First-principles data

Within DFT-PBEsol, S at the symmetric (10-12)[1-210] tilt GB in Ru (hcp) (solute coverage 1.46 atoms/nm²) (remark: the same calculation in r2SCAN missed its lab check) is found to have a segregation energy from its most stable site in bulk Ru (negative if bound) (most stable site) of -1.52 eV.